DFT results

According to derived from r²SCAN and from AFQMC on cohesion (with the RPA's size correction), LiSi2N3 [Cmc21, #36] has a cohesive energy per volume by AFQMC of 0.580 eV/Å³. According to derived from r²SCAN and from AFQMC on cohesion (with the RPA's size correction), TlSbTe2 (thallium antimony ditelluride) [R-3m, #166] has a cohesive energy per volume by AFQMC of 0.0795 eV/Å³. At the derived from r²SCAN and from AFQMC on cohesion (with the RPA's size correction) level, zinc aluminate spinel [Fd-3m, #227] shows a cohesive energy per volume by AFQMC of 0.613 eV/Å³. At the derived from r²SCAN and from AFQMC on cohesion (with the RPA's size correction) level, Ti3SnO8 [Cmmm, #65] shows a cohesive energy per volume by AFQMC of 0.568 eV/Å³.